First-principles data

According to DFT (r2SCAN), hexagonal VScB$_{4}$ (P6/mmm) has an ε″ (interband, 3 eV) of 13 and an ε″ (interband, 5 eV) of 8.9.

According to DFT (r2SCAN), cubic InPtPdHf (F$\bar{4}$3m) has an ε″ (interband, 3 eV) of 9.0 and an ε″ (interband, 5 eV) of 12.

At the DFT (r2SCAN) level, tetragonal Al$_{5}$Mn$_{2}$Nb (I4/mmm) shows an ε″ (interband, 3 eV) of 15 and an ε″ (interband, 5 eV) of 13.

According to DFT (r2SCAN), tetragonal AgZrSc$_{2}$ (P4/mmm) has an ε″ (interband, 0.5 eV) of 45, an ε″ (interband, 0.75 eV) of 40, an ε″ (interband, 1 eV) of 37, an ε″ (interband, 1.25 eV) of 32, an ε″ (interband, 1.5 eV) of 23 and an ε″ (interband, 2 eV) of 18.

At the DFT (r2SCAN) level, hexagonal Sn$_{6}$Au$_{3}$Sr$_{2}$ (P$\bar{6}$2m) shows an ε″ (interband, 0.5 eV) of 52, an ε″ (interband, 0.75 eV) of 54, an ε″ (interband, 1 eV) of 45, an ε″ (interband, 1.25 eV) of 29, an ε″ (interband, 1.5 eV) of 26 and an ε″ (interband, 2 eV) of 26.

At the DFT (r2SCAN) level, tetragonal PdNi$_{2}$Cr (P4/mmm) shows an ε″ (interband, 0.5 eV) of 119, an ε″ (interband, 0.75 eV) of 47, an ε″ (interband, 1 eV) of 35, an ε″ (interband, 1.25 eV) of 29, an ε″ (interband, 1.5 eV) of 21 and an ε″ (interband, 2 eV) of 17.

At the DFT (r2SCAN) level, orthorhombic AuHfSi (Cmcm) shows an ε″ (interband, 3 eV) of 20 and an ε″ (interband, 5 eV) of 11.

At the DFT (r2SCAN) level, orthorhombic W$_{2}$V$_{3}$Si$_{3}$ (Ibam) shows an ε″ (interband, 0.5 eV) of 83, an ε″ (interband, 0.75 eV) of 56, an ε″ (interband, 1 eV) of 51, an ε″ (interband, 1.25 eV) of 42, an ε″ (interband, 1.5 eV) of 32 and an ε″ (interband, 2 eV) of 26.

At the r2SCAN+rVV10 level, trigonal SnHgSe (P3m1) shows an ε″ (interband, 0.5 eV) of 0.03, an ε″ (interband, 0.75 eV) of 3.6, an ε″ (interband, 1 eV) of 8.1, an ε″ (interband, 1.25 eV) of 20, an ε″ (interband, 1.5 eV) of 24 and an ε″ (interband, 2 eV) of 30.

At the DFT (r2SCAN) level, Ti2V5Mo4 (C2/m) shows an ε″ (interband, 0.5 eV) of 116, an ε″ (interband, 0.75 eV) of 63, an ε″ (interband, 1 eV) of 42, an ε″ (interband, 1.25 eV) of 34, an ε″ (interband, 1.5 eV) of 30 and an ε″ (interband, 2 eV) of 28.

According to DFT (r2SCAN), orthorhombic Al$_{5}$Rh$_{2}$Y (Immm) has an ε″ (interband, 0.5 eV) of 59, an ε″ (interband, 0.75 eV) of 40, an ε″ (interband, 1 eV) of 37, an ε″ (interband, 1.25 eV) of 35, an ε″ (interband, 1.5 eV) of 20 and an ε″ (interband, 2 eV) of 17.

According to DFT (r2SCAN), orthorhombic NbScC (Pmmn) has an ε″ (interband, 0.5 eV) of 31, an ε″ (interband, 0.75 eV) of 33, an ε″ (interband, 1 eV) of 31, an ε″ (interband, 1.25 eV) of 26, an ε″ (interband, 1.5 eV) of 24 and an ε″ (interband, 2 eV) of 14.